Simulation summary

gas-phase dissociation Ru(allyl)2(CO)2 → Ru(allyl)2(CO) + CO by PBE0-D3(BJ)//ωB97X-D3(BJ) (remark: not checked against measurements) -> bond dissociation energy at 0 K 1.68 eV
reaction Si(NH₂)₂(g) → Si(NH₂)(g) + NH₂(g) by B2GP-PLYP-D3(BJ)//ωB97X-D3(BJ) (remark: not checked against measurements) -> bond dissociation energy at 0 K 4.22 eV
gas-phase dissociation BH2(NEtMe) → BH(NEtMe) + H by CCSD(T)//ωB97X-D3(BJ) (remark: not checked against measurements) -> bond dissociation energy at 0 K 4.52 eV
gas-phase dissociation Ga(vinyl)2 → Ga(vinyl) + C2H3 by PBE0-D3(BJ)//ωB97X-D3(BJ) (remark: not checked against measurements) -> bond dissociation energy at 0 K 1.78 eV
gas-phase dissociation HfCl3(OiPr) → HfCl3 + OiPr by ωB97M-V//ωB97X-D3(BJ) (remark: not checked against measurements) -> bond dissociation energy at 0 K 5.46 eV
gas-phase dissociation AlMe(OH2) → Al(OH2) + CH3 by PBE0-D3(BJ)//ωB97X-D3(BJ) (remark: not checked against measurements; a structure keeps a stray imaginary mode) -> bond dissociation energy at 0 K 2.87 eV
reaction SiCl(OH)(g) → SiCl(g) + OH(g) by PBE0-D3(BJ)//ωB97X-D3(BJ) (remark: not checked against measurements) -> bond dissociation energy at 0 K 5.12 eV
the gas-phase dissociation (SiF3)2O → SiF3O + SiF3, parent molecule: hexafluorodisiloxane by B2GP-PLYP-D3(BJ)//ωB97X-D3(BJ) (remark: not checked against measurements) -> bond dissociation energy at 0 K 6.44 eV
the gas-phase dissociation W(C2H4)(CO)5 → W(C2H4)(CO)4 + CO by ωB97M-V//ωB97X-D3(BJ) (remark: not checked against measurements) -> bond dissociation energy at 0 K 1.53 eV
gas-phase dissociation WCp(CO) → WCp + CO by PBE0-D3(BJ)//ωB97X-D3(BJ) (remark: not checked against measurements; a ground state's spin is unsure; a structure keeps a stray imaginary mode) -> bond dissociation energy at 0 K 2.57 eV
the gas-phase dissociation Rh(Me-amd)(cod) → Rh(cod) + Me-amd, Me-amd: N,N'-dimethylacetamidinato, cod: 1,5-cyclooctadiene by B2GP-PLYP-D3(BJ)//ωB97X-D3(BJ) (remark: not checked against measurements) -> bond dissociation energy at 0 K 4.14 eV
the gas-phase dissociation SOF → SF + O by B2GP-PLYP-D3(BJ)//ωB97X-D3(BJ) (remark: not checked against measurements) -> bond dissociation energy at 0 K 5.28 eV
reaction C₆F₁₂O(g) → (CF₃)₂CFCO(g) + C₂F₅(g), parent molecule: perfluoro(2-methyl-3-pentanone) by PBE0-D3(BJ)//ωB97X-D3(BJ) (remark: not checked against measurements) -> bond dissociation energy at 0 K 3.08 eV
the gas-phase dissociation CH3I → CH2I + H by CCSD(T)//ωB97X-D3(BJ) (remark: not checked against measurements) -> bond dissociation energy at 0 K 4.27 eV
the gas-phase dissociation GeCl2 → GeCl + Cl by CCSD(T)//ωB97X-D3(BJ) (remark: not checked against measurements) -> bond dissociation energy at 0 K 4.02 eV
gas-phase dissociation SeHMe → SeH + CH3 by r2SCAN-D4//ωB97X-D3(BJ) (remark: not checked against measurements) -> bond dissociation energy at 0 K 2.48 eV
reaction Si(SiCl₃)Cl(g) → SiCl(g) + SiCl₃(g) by B2GP-PLYP-D3(BJ)//ωB97X-D3(BJ) (remark: not checked against measurements) -> bond dissociation energy at 0 K 2.53 eV
the gas-phase dissociation CH2FCH2F → CH2FCHF + H, parent molecule: 1,2-difluoroethane by B2GP-PLYP-D3(BJ)//ωB97X-D3(BJ) (remark: not checked against measurements) -> bond dissociation energy at 0 K 4.12 eV
gas-phase dissociation C2HF3 → CF2=CH + F, parent molecule: trifluoroethylene by CCSD(T)//ωB97X-D3(BJ) (remark: not checked against measurements) -> bond dissociation energy at 0 K 5.11 eV
IrCl(PF₃) → Ir(PF₃) + Cl (gas phase) by B2GP-PLYP-D3(BJ)//ωB97X-D3(BJ) (remark: not checked against measurements) -> bond dissociation energy at 0 K 3.21 eV
gas-phase dissociation SiEt(OMe)2 → Si(OMe)2 + C2H5 by CCSD(T)//ωB97X-D3(BJ) (remark: not checked against measurements) -> bond dissociation energy at 0 K 1.50 eV
reaction Ir(OH)₃(g) → Ir(OH)₂(g) + OH(g) by B2GP-PLYP-D3(BJ)//ωB97X-D3(BJ) (remark: not checked against measurements; a ground state's spin is unsure) -> bond dissociation energy at 0 K 3.37 eV
CH₂FO → HCOF + H (gas phase), parent molecule: fluoromethoxy radical by ωB97M-V//ωB97X-D3(BJ) (remark: not checked against measurements) -> bond dissociation energy at 0 K 0.45 eV
OsO₃F → OsO₂F + O (gas phase) by ωB97M-V//ωB97X-D3(BJ) (remark: not checked against measurements) -> bond dissociation energy at 0 K 3.54 eV